With r2SCAN meta-GGA, we obtain for InGaNb₂O₈ [P2] a density of 6.055 g/cm^3, an average nearest-neighbor distance of 1.935 angstrom, a lattice parameter a of 4.725 angstrom, a cell parameter along the b axis of 5.712 angstrom, a unit-cell parameter c of 5.064 angstrom and an angle β between the conventional lattice vectors a and c of 90.19 deg.

Calculations on a neutral Cr vacancy in Mn2Cr3GaS8 [R-3m] (28-atom cell) with HSE06 hybrid DFT yield a calculated width of the largest electronic gap close to E_F of 0.454 eV, a calculated highest occupied to lowest unoccupied eigenvalue gap of 0.000 eV, a total spin magnetic moment of the cell of 2 μB and a maximum local spin moment of 4.254 μB.

Calculations on the (100) surface plane of Ag₅Se₂S [Imm2] (4.4 Å slab) with HSE06 hybrid DFT (remark: doubtful: it includes the strain energy of another functional's geometry) yield a surface energy σ of 0.08 J/m^2.

With DFT (PBEsol), we obtain for an antimony-for-ruthenium substitution (site 1 of 2) in 9R-barium ruthenium trioxide [R3̄m] (sublattice concentration 1/6) a near-Fermi-level density of states (DOS, window half-width ≈ 0.4 eV) of 0.519 states/eV per atom.